Computed values

Task: estimate the r2SCAN+SOC result for Ti2TaMo3 (P3m1) (remark: doubtful: it includes the strain energy of another functional's geometry).
Answer: ΔEf -0.1 eV/atom

Task: estimate the MACE-MPA-0 (machine-learned potential) result for Pb6S5Te (P2/m).
Answer: ΔEf -0.5 eV/atom

Task: estimate the r2SCAN+SOC result for Ti4C2PSe (P-6m2) (remark: doubtful: it includes the strain energy of another functional's geometry).
Answer: ΔEf -1.2 eV/atom

Task: estimate the vdW-DF-C09 result for Y4CoIrPd (P2/m) (remark: doubtful: it includes the strain energy of another functional's geometry).
Answer: ΔEf -0.6 eV/atom

Q: What does PBEsol+D3 give for LiH3O2 (C2/m) (remark: doubtful: it includes the strain energy of another functional's geometry)?
A: The ΔEf is -1.5 eV/atom.
Measurements on it find a formation enthalpy of -188.77 kcal/mol (single crystal, 298 K).

Task: estimate the r²SCAN result for Na3Ba3AsSb2 (P-62m).
Answer: ΔEf -1.1 eV/atom

Q: What does SevenNet-0 (machine-learned potential) give for LiAgAl2Sn2Se8 (Imm2)?
A: The ΔEf is -0.6 eV/atom.

Task: estimate the DFT-LDA result for Ag4Hg2Sn2SeS7 (P1) (remark: doubtful: it includes the strain energy of another functional's geometry).
Answer: ΔEf -0.3 eV/atom

Q: What does HSE give for Al5GaP4As2 (Cm)?
A: The ΔEf is -0.7 eV/atom.

Task: estimate the PET-OMAD-S (machine-learned potential) result for 3R-calcium digermanide.
Answer: ΔEf -0.5 eV/atom

Task: estimate the TPSS result for OsGe (P2_13).
Answer: ΔEf 0.1 eV/atom

Q: What does PET-OMAD-S (machine-learned potential) give for YZnGa3 (I4mm)?
A: The ΔEf is -0.4 eV/atom.